Calculated properties

* CoNi2Al3 (P4/mmm), +2% biaxial strain in the (001) plane: r²SCAN electronic DOS in a window of about ±0.4 eV centered on the Fermi energy 0.398 states/eV per atom, near-EF spin polarization 3.57 %, maximum spin magnetic moment on a single atom 0.770 μ_B
* Cu4ClI3 (Cm), +5.4% shear strain between [001] and [010]: GFN1-xTB (tight binding) hole effective mass mh* harmonically averaged over directions 1.239 m_e, strain energy 3.960 meV per atom, τ 0.854 GPa